According to GGA-PBEsol, InGaAl₄N₆ in Cm (-2.25% [010] uniaxial strain, lateral dimensions fixed) has a mean distance to the nearest neighbour of 1.901 Å, a shortest distance from N to its first shell of neighbours of 1.855 Å and a longest distance from N to its first shell of neighbours of 2.100 Å.
According to GLLB-SC, zinc-blende ZnS in F4̄3m ((001) biaxial strain, ε∥ = +2.4%, ε⊥ = 0) has a hole mass (harmonic mean over directions) of 0.408 m_e. In the lab, unstrained ZnS (zincblende, F-43m) shows a hole mass of 0.59 m_e (300 K).
At the GGA-PBE level, TiNbRu₄RhAl₃ in Amm2 shows a density of states within about 0.2 eV of the Fermi level of 0.399 states/eV per atom.
At the r²SCAN level, CuIn2GeO6 in P-6m2 shows a computed band gap of 0.0 eV.
According to DFT-LDA, Ga₄NAs₃ in R3m has a computed band gap of 0.0 eV.
According to GGA-PBEsol, InAuS₃ in C2/c ((100) biaxial strain, ε∥ = +2.4%, ε⊥ = 0) has a hole mass (harmonic mean over directions) of 1.301 m_e.
According to GGA-PBEsol, Fe₂PtNi₉ in Cmmm has a lattice constant a of 5.004 Å, a lattice constant b of 15.01 Å, a lattice constant c of 3.509 Å, a density of 10.52 g/cm³ and a mean distance to the nearest neighbour of 2.448 Å.
At the GGA-PBE level, Mn2Ni4InSb in R-3m (-0.5% biaxial strain in the (0001) plane) shows a density of states within about 0.2 eV of the Fermi level of 0.642 states/eV per atom, a spin polarisation near the Fermi level of -28.19 %, a largest spin moment on one atom of 3.594 μB, an energy relative to the unstrained cell of 0.606 meV/atom and a mean in-plane stress, positive in tension of -1.337 GPa.